Computed values

Calculations on the copper aluminum gallium oxide Cu2AlGaO4 (space group P-3m1) with PBEsol yield a lattice constant a of 2.906 Å, a lattice constant c of 11.36 Å, a density of 5.751 g/cm³ and a mean distance to the nearest neighbour of 1.872 Å.